| Compound | Space group | Method | Result |
|---|---|---|---|
| Sc2Ni3Si | P63/mmc | r2SCAN | worst-axis ρ_0λ 25.1 ×10⁻¹⁶ Ω m² |
| PdAgAu6 | #38 | r2SCAN | interband imaginary permittivity ε″ at 3 eV 8.8; interband imaginary permittivity ε″ at 5 eV 4.8 |
| K3USb3Se8 | R-3m | HSE06 | calculated direct gap E_g^dir 1.69 eV |
| PrPdSb | #194 | r2SCAN | interband imaginary permittivity ε″ at 3 eV 13; interband imaginary permittivity ε″ at 5 eV 8.7 |
| Hf2NiPtCu2Al2 | P-4m2 | r2SCAN | Fermi-level DOS projected onto Hf 5d orbitals (per eV per Hf atom) 0.62; Fermi-level DOS projected onto Ni 3d orbitals (per eV per Ni atom) 0.36; Fermi-level DOS projected onto Pt 5d orbitals (per eV per Pt atom) 0.22; Fermi-level DOS projected onto Cu 3d orbitals (per eV per Cu atom) 0.14; Fermi-level DOS projected onto Al 3p orbitals (per eV per Al atom) 0.25 |
| Rb2TlNpBr6 | P21/c | r2SCAN+rVV10 shifted to the HSE06 gap | static index of refraction (electronic only) 1.76; optical permittivity ε_opt 3.11; refractive index n (λ = 589 nm) 1.80; static electronic birefringence 0.032; optical anisotropy Δn (589 nm) 0.037; Abbe's number 31 |
| SrCr2F6 | #12 | r2SCAN+U | mean atoms-in-molecules (AIM) charge on Sr 1.75 e; mean atoms-in-molecules (AIM) charge on Cr 1.59 e; mean atoms-in-molecules (AIM) charge on F -0.82 e |
| YCoGa4 | Cmcm | r2SCAN | interband imaginary permittivity ε″ at 3 eV 19; interband imaginary permittivity ε″ at 5 eV 8.9 |
| Ca4AgAu5 | #123 | r2SCAN | volume-normalized absorption cross section of a small nanosphere in water (400–700 nm) 32 μm²/μm³; volume-normalized absorption cross section of a small nanosphere in water (700–1350 nm) 6.8 μm²/μm³ |
| Pd3IrSe8 | R-3m | r2SCAN+rVV10 | electronic DOS at the Fermi energy 0.35 per eV per atom |
| HfZrCTe | #186 | r2SCAN | bare conduction-electron plasma energy E_p 3.38 eV; lowest of the three principal unscreened plasma energies 2.98 eV; lowest volume plasmon energy E_p 19.03 eV; α_s (opaque sample) 50 %; T_lum (film thickness 10 nm) 39 %; width of the hyperbolic region 0.00 eV |
| Na2ZnMnO4 | P2/m | r2SCAN+U | magnitude of the Mn quadrupole coupling constant 44.1 MHz; highest Mn NQR frequency 12.8 MHz |